Task: estimate the transition-state theory on r2SCAN+rVV10 result for RuO4 adsorbed on dehydrated a-SiO$_{2}$ (1.4 free OH nm⁻², strained and exposed Si) (supercell area of 1.45 nm²) (remark: not checked against measurements; one patch of a glass that a learned potential made; the slab has a lower form).
Answer: k$_{B}$ T² d ln k$_{des}$/dT for molecular desorption at 250 °C 0.78 eV, log10 of the frequency factor for molecular desorption in s⁻¹ at 250 °C 16.7, log10 of the molecular desorption rate constant in s⁻¹ at 150 °C 7.4, log10 of the molecular desorption rate constant in s⁻¹ at 250 °C 9.2, log10 of the molecular desorption rate constant in s⁻¹ at 350 °C 10.4 and log10 of the molecular desorption rate constant in s⁻¹ at 450 °C 11.2

Q: What does transition-state theory on rev-vdW-DF2//r2SCAN+rVV10 give for (2,4-dimethylpentadienyl)(ethylcyclopentadienyl)ruthenium adsorbed on a full inhibitor layer of 3-hexyne (bound by hexyne → C6H9* + ½ H2; 2.8 per nm²), less one molecule per cell, on pristine TiN(100) (supercell area of 1.78 nm²) (remark: not checked against measurements; its electronic state is in doubt; with estimated vibrations)?
A: The k$_{B}$ T² d ln k$_{des}$/dT for molecular desorption at 250 °C is 0.70 eV, the log10 of the molecular desorption rate constant in s⁻¹ at 150 °C is 10.5 and the log10 of the molecular desorption rate constant in s⁻¹ at 250 °C is 12.2.

Task: estimate the transition-state theory on r2SCAN+rVV10 result for butyltrihydroxysilane adsorbed on bare Mo(110) (1.12 nm² cell).
Answer: k$_{B}$ T² d ln k$_{des}$/dT for molecular desorption at 250 °C 1.97 eV, log10 of the frequency factor for molecular desorption in s⁻¹ at 250 °C 20.6, log10 of the molecular desorption rate constant in s⁻¹ at 150 °C -2.8, log10 of the molecular desorption rate constant in s⁻¹ at 250 °C 1.7, log10 of the molecular desorption rate constant in s⁻¹ at 350 °C 4.7 and log10 of the molecular desorption rate constant in s⁻¹ at 450 °C 6.9

Q: What does transition-state theory on ωB97M-V//r2SCAN+rVV10 give for Si2Cl6 adsorbed on amorphous Si$_{3}$N$_{4}$ with surface densities of 4.3 NH$_{2}$ and 4.3 NH per nm² (supercell area of 1.16 nm²) (remark: not checked against measurements; includes a surface proton's move; one patch of a glass that a learned potential made; the slab has a lower form)?
A: The k$_{B}$ T² d ln k$_{des}$/dT for molecular desorption at 250 °C is 1.26 eV, the log10 of the molecular desorption rate constant in s⁻¹ at 150 °C is 4.2, the log10 of the molecular desorption rate constant in s⁻¹ at 250 °C is 7.0, the log10 of the molecular desorption rate constant in s⁻¹ at 350 °C is 9.0 and the log10 of the molecular desorption rate constant in s⁻¹ at 450 °C is 10.3.

Q: What does transition-state theory on optB88-vdW//r2SCAN+rVV10 give for ethanethiol adsorbed on amorphous HfO$_{2}$ with 6.7×10¹⁴ OH/cm² (supercell area of 1.19 nm²) (remark: not checked against measurements; one patch of a glass that a learned potential made)?
A: The k$_{B}$ T² d ln k$_{des}$/dT for molecular desorption at 250 °C is 0.87 eV, the log10 of the molecular desorption rate constant in s⁻¹ at 150 °C is 6.5, the log10 of the molecular desorption rate constant in s⁻¹ at 250 °C is 8.5, the log10 of the molecular desorption rate constant in s⁻¹ at 350 °C is 9.8 and the log10 of the molecular desorption rate constant in s⁻¹ at 450 °C is 10.8.

Q: What does transition-state theory on HSE06-D3(BJ)//r2SCAN+rVV10 give for aniline adsorbed on amorphous Al2O3 with 7.2 OH per nm² (1.11 nm² cell) (remark: not checked against measurements; one patch of a glass that a learned potential made; the slab has a lower form)?
A: The k$_{B}$ T² d ln k$_{des}$/dT for molecular desorption at 250 °C is 1.37 eV, the log10 of the molecular desorption rate constant in s⁻¹ at 150 °C is 1.7, the log10 of the molecular desorption rate constant in s⁻¹ at 250 °C is 4.8, the log10 of the molecular desorption rate constant in s⁻¹ at 350 °C is 6.9 and the log10 of the molecular desorption rate constant in s⁻¹ at 450 °C is 8.4.

Q: What does transition-state theory on rev-vdW-DF2//r2SCAN+rVV10 give for RuO4 adsorbed on a full inhibitor layer of 3-hexyne (bound by hexyne → C6H9* + ½ H2; 3.2 per nm²), less one molecule per cell, on bare Ru(0001) (1.57 nm² cell) (remark: not checked against measurements; with estimated vibrations)?
A: The k$_{B}$ T² d ln k$_{des}$/dT for molecular desorption at 250 °C is 3.24 eV, the log10 of the molecular desorption rate constant in s⁻¹ at 150 °C is -20.9, the log10 of the molecular desorption rate constant in s⁻¹ at 250 °C is -13.5 and the log10 of the molecular desorption rate constant in s⁻¹ at 350 °C is -8.5.

Q: What does transition-state theory on optB88-vdW//r2SCAN+rVV10 give for tetrakis(dimethylamido)hafnium adsorbed on a full inhibitor layer of trichloro(propyl)silane (bound by Si(nPr)Cl3 → SiC3H7* + 3 Cl*; 1.3 per nm²) on bare W(110) (1.48 nm² cell) (remark: not checked against measurements; the inhibitors move aside, over an unknown barrier; with estimated vibrations)?
A: The k$_{B}$ T² d ln k$_{des}$/dT for molecular desorption at 250 °C is 1.52 eV, the log10 of the molecular desorption rate constant in s⁻¹ at 150 °C is 5.5, the log10 of the molecular desorption rate constant in s⁻¹ at 250 °C is 9.0 and the log10 of the molecular desorption rate constant in s⁻¹ at 350 °C is 11.4.